Calculated properties

Calculations on an O atom (bonded to 2 In and 1 Zn at 1.89 to 2.06 Å) in low-density a-InGaZnO4 model with ρ = 5.24 g·cm⁻³ (quenched sample no. 3, free of defects) with r2SCAN with semicore states (remark: such values missed their lab check; a learned potential made the glass) yield a quadrupole coupling C_Q of ¹⁷O of 3.99 MHz.

Calculations on an O atom (bonded to 3 In and 1 Zn; 2.74 Å from the defect) at an O vacancy holding one H (charge -1; as H on metal; the missing O was bonded to 3 In; nearest metals In at 1.9 Å, In at 2.0 Å, In at 2.4 Å, In at 2.7 Å and Zn at 4.0 Å) in a-InZnO (In:Zn = 5:1) with HSE06 on r2SCAN geometries (remark: such values missed their lab check; a learned potential made the glass; the structure isn't a minimum in HSE06; it may ionize in a larger cell; metals trap two of the electrons, and in HSE06 such forms are almost never as stable as charge +1) yield a quadrupole coupling C_Q of ¹⁷O of 2.22 MHz.

Calculations on an O atom (bonded to 1 Ga and 3 Zn; 3.01 Å from the defect) at interstitial H (charge -1; as H on metal; nearest metals Zn at 1.6 Å, Zn at 1.7 Å, Zn at 2.7 Å, Zn at 3.0 Å and Zn at 3.0 Å) in amorphous In-Ga-Zn oxide (In:Ga:Zn = 1:3:6) with r2SCAN meta-GGA (remark: such values missed their lab check; a learned potential made the glass; usually not the lowest form at this charge) yield a quadrupole coupling C_Q of ¹⁷O of -2.75 MHz and a field-gradient asymmetry η of 0.30.

With LAK on r2SCAN geometries, we obtain for an O atom (bonded to 3 In and 1 Zn; 2.92 Å from the defect) at an O vacancy holding one H (charge +1; as H on metal; the missing O was bonded to 3 In and 1 Zn; nearest metals Zn at 2.0 Å, In at 2.2 Å, In at 2.2 Å, In at 2.7 Å and Zn at 3.3 Å) in a-InZnO (In:Zn = 1:1) (remark: such values missed their lab check; a learned potential made the glass) a quadrupole coupling C_Q of ¹⁷O of -2.49 MHz.